First-principles data

La4YSn3 [I4/mcm], (101) surface, 5.6 Å film by DFT (r2SCAN) -> work function φ 2.97 eV
La2Fe2In [P4/mbm], Ag substituting for In, 1 in 6 by DFT-PBEsol -> ΔE_sub 0.76 eV
TaNb4Mo5 [P4/mmm], (110) surface, 9.0 Å film by DFT-PBEsol -> work function φ 4.55 eV
rhombohedral Al₅P₄Sb [R3m], arsenic-on-phosphorus substitution (AsP) (site 1 of 4), 1 in 12 by evGW@r2SCAN -> theoretical widest band gap in the vicinity of the Fermi level 0.782 eV, theoretical energy gap between occupied and unoccupied states 0.782 eV
W3MoCr2 [P4/mmm], (101) surface, 11.6 Å film by HSEsol (remark: doubtful: it includes the strain energy of another functional's geometry) -> surface energy σ 4.21 J/m2
hexagonal MgZr₆Sn [P6̄m2] by HISS -> cell volume per atom 22.4 Å³/atom
Sc3SiTe2 [C2/m], (010) surface, 18.0 Å film by DFT (LDA) -> work function φ 3.69 eV
monoclinic Co₂Ni₃Al₂ [C2/m], neutral oxygen at an interstitial site (Oᵢ), 28-atom cell by DFT-PBEsol -> largest displacement of a host atom 0.227 Å
KNa2P [Pmmn], (010) surface, 16.0 Å film by hybrid DFT (HSE06) -> average nearest-neighbor distance 3.027 Å, film thickness (nucleus to nucleus) 15.63 Å, shortest nearest-neighbor distance 2.879 Å
Ti3MoRh [Cmcm], (001) surface, 8.8 Å film by TM -> work function φ 4.55 eV
tetragonal GeSiC [I4₁md], (110) surface, 14.2 Å film by r2SCAN+SOC -> conduction band minimum below the vacuum level 5.00 eV
trigonal ScPbIO₆ [P312], neutral fluorine at an interstitial site (Fᵢ), 27-atom cell by DFT-PBEsol -> theoretical widest band gap in the vicinity of the Fermi level 2.214 eV, theoretical energy gap between occupied and unoccupied states 0.000 eV
rhombohedral ZnInAsTe [R3m], (112̄0) surface, 10.7 Å film by hybrid DFT (HSE06) -> average nearest-neighbor distance 2.539 Å, film thickness (nucleus to nucleus) 9.168 Å, shortest nearest-neighbor distance 2.418 Å
Ga3AlPN2As [Pm] by DFT-PBEsol -> formation enthalpy -0.42 eV atom⁻¹
tetragonal Zr₂InGa₂ [P4/mbm] by SOGGA11 -> formation enthalpy -0.52 eV atom⁻¹
tetragonal Ti₂NbAl₅ [I4/mmm] by DFT-PBEsol -> formation enthalpy -0.40 eV atom⁻¹
triclinic Y₃CuO₆ [P1̄] by DFT-PBEsol -> length of lattice vector a 3.565 Å, unit-cell edge length b 5.365 Å, unit-cell parameter c 6.773 Å
cubic PdNiSb [F4̄3m], (110) surface, 4.1 Å film by TM (remark: doubtful: it includes the strain energy of another functional's geometry) -> surface energy σ 1.45 J/m2
tetragonal CsRbNbCl₄Br₂ [I4̄m2] by DFT-PBEsol -> polycrystalline P-wave velocity 2.406 km s⁻¹, polycrystalline shear wave velocity 1.346 km s⁻¹, Debye temperature derived from elastic moduli 143.7 K
orthorhombic CaAg₂TeSe₄ [Imma], (110) surface, 11.3 Å film by r2SCAN+rVV10 (remark: doubtful: the gap is so narrow that the bands may be crossed or inverted) -> theoretical band gap 0.04 eV
orthorhombic In₄Ga₂PAs₅ [Pmm2], neutral missing arsenic atom (VAs) (site 4 of 5), 24-atom cell, from the pure elements by DFT (LDA) (remark: doubtful: it includes the strain energy of another functional's geometry) -> ΔE_f 2.33 eV
Ge2Si3 [C2/c], (100) surface, 8.7 Å film, hydrogen-capped by hybrid DFT (HSE06) -> theoretical band gap 2.23 eV
monoclinic CuPS₃ [C2/m] by DFT (r2SCAN) -> cell volume per atom 21.3 Å³/atom
rhombohedral Y₈C₃N [R3̄m] by DFT (r2SCAN) -> formation enthalpy -0.68 eV atom⁻¹
orthorhombic Cd₄ZnS₅ [Imm2], (100) surface, 4.0 Å film by SG4 -> IP 5.91 eV
tetragonal Sc₂As [P4/nmm], (101) surface, 13.9 Å film by r2SCAN+SOC -> work function φ 3.06 eV
FeNiSb6 [C2/m], neutral Sb vacancy (site 3 of 4), 32-atom cell, from the pure elements by hybrid DFT (HSE06) (remark: doubtful: it includes the strain energy of another functional's geometry) -> ΔE_f 2.98 eV
trigonal Cd₈SeTe₇ [P3m1], phosphorus-on-selenium substitution (PSe), 1 in 4 by DFT (r2SCAN) -> length of lattice vector a 4.583 Å, unit-cell parameter c 30.17 Å, ⟨d⟩ from the doped site to its 4 NNs 2.539 Å, relative change in volume per atom -0.452 %
Al2CS [I-42d], (110) surface, 8.9 Å film by r2SCAN+D3(BJ) (remark: doubtful: it includes the strain energy of another functional's geometry) -> surface energy σ 1.83 J/m2
tetragonal TlCuS [P4/nmm] by hybrid DFT (HSE06) -> theoretical direct band gap 1.568 eV
orthorhombic MoVS₃Se [Pmm2], bismuth-on-sulfur substitution (Bi_S) (site 2 of 3), 1 in 12 by optB88-vdW (remark: doubtful: it includes the strain energy of another functional's geometry) -> ΔE_sub 2.26 eV
monoclinic La₆C₂N [C2/m] by hybrid DFT (HSE06) (remark: doubtful: it includes the strain energy of another functional's geometry) -> formation enthalpy -0.42 eV atom⁻¹